Computed values

## LuH2O2Cl (Pnma), nitrogen on the oxygen site (site 2 of 2), dopant: N, 6.25%
r²SCAN results
remark: doubtful: the result may have an error that comes from the set-up or the analysis
maximum atom-resolved spin moment: 0.255 Bohr magnetons

## Ag3Cu3P2S8 (P1), mercury on the copper site (site 2 of 3), substituted fraction x = 1/6
r2SCAN+rVV10 results
net spin magnetization integrated over the cell: 0.936 Bohr magnetons
maximum atom-resolved spin moment: 0.203 Bohr magnetons

## TaNb2Ge2 (P4/mbm), As substituting for Ge, 1 in 12
r²SCAN results
lattice constant a: 6.838 Å
unit-cell edge length c: 3.558 Å
average distance from the dopant site to its 9 nearest neighbors: 2.678 Å
relative change in mean atomic volume: 0.101 %

## ScPtGe (Pnma), neutral antisite platinum on the germanium sublattice, simulation box of 24 atoms
r²SCAN results
near-Fermi-level density of states (DOS, window half-width ≈ 0.4 eV): 0.448 states/eV per atom

## In5N2P2Sb (I-4m2), (100) surface, 3.9 Å film
HSE06 results
remark: doubtful: it includes the strain energy of another functional's geometry
specific surface energy: 0.40 J m⁻²

## VAu3 (P63/mmc)
PBEsol+DMFT results
remark: not the ground state
largest screened d-shell local moment in the paramagnetic phase: 3.125 Bohr magnetons
largest instantaneous d-shell magnetic moment: 3.333 Bohr magnetons

## Na16Ba6N (Im-3m), neutral sodium monovacancy (8-fold site), simulation box of 46 atoms
PBEsol results
near-Fermi-level density of states (DOS, window half-width ≈ 0.4 eV): 0.827 states/eV per atom

## Y2Au2In (P4/mbm), neutral gold monovacancy, simulation box of 30 atoms
PBEsol results
near-Fermi-level density of states (DOS, window half-width ≈ 0.4 eV): 0.623 states/eV per atom